First-principles data

With PBEsol, we obtain for mixed 1/2⟨111⟩ dislocation (character angle 71°) with an He interstitial in cubic Ta (tantalum) in Im3̄m, #229 (dislocation with b = 1/2⟨111⟩ lying along ⟨111⟩ in the (110) slip plane, defect–image distance 8.5 Å along the line) a dNN(He) at the dislocation core of 2.03 angstrom, a q_Löwdin(He) at the dislocation core of 0.20 e, a separation between the most favourable binding site and the centre of the dislocation core of 1.7 angstrom and an excess Voronoi volume of its most stable site in the clean dislocation core of 4.1 %.

With r²SCAN, we obtain for interstitial helium atom at the Frank partial dislocation bounding an extrinsic stacking fault in cubic Si (silicon) in Fd3̄m, #227 (Burgers vector 1/3⟨111⟩, line along ⟨110⟩, fault plane (111), core structure: 5/7 ring, with every atom fourfold, one defect per 15.4 Å of line) a distance between He and its closest neighboring atom at the core, charge 0 of 2.52 angstrom, a Löwdin charge on He at the dislocation core in charge state 0 of 0.04 e, a distance r from the core center, most stable site, charge state 0 of 2.6 angstrom and an excess Voronoi volume of its most stable site in the clean dislocation core, for charge state 0 of 0.9 %.